DFT results

Within HSE06, Ge18Sb11Te71 glass (remark: a learned potential made the glass) is found to have a computed Eg (without band tails) of 1.21 eV. Within r2SCAN+D3, Ge32S45.6Te22.4 glass (remark: a learned potential made the glass) is found to have a computed Eg (without band tails) of 1.51 eV.